tetragonal GeLa<sub>3</sub>Tl<sub>4</sub> (I4/mcm) by a learned potential, quasi-harmonic to first order, on a structure that the potential relaxed and DFT didn't -> α<sub>c</sub> (300 K, MLIP) 12.7 ppm/°C
hexagonal AlBBaO<sub>4</sub> (P-6), temperature: 300 by Boltzmann equation in PET-MAD, on a structure that the potential relaxed and DFT didn't -> mean LTC at room temperature (phonon Boltzmann equation, machine-learned force field) 5.33 W/m-K, lattice thermal conductivity along the most conductive direction at room temperature from the Boltzmann transport equation with a machine-learned potential 7.69 W/m-K, smallest principal value of the MLIP-based BTE lattice thermal conductivity tensor at room temperature 4.15 W/m-K, ratio of largest to smallest principal lattice thermal conductivity at room temperature from the phonon Boltzmann equation with a machine-learnt potential 1.85, orientation-averaged phonon thermal conductivity at room temperature excluding phonon-isotope scattering (BTE with MLIP force constants) 5.36 W/m-K, phonon ⟨Γ/ω⟩ at room temperature (MLIP, BTE) 2.8 %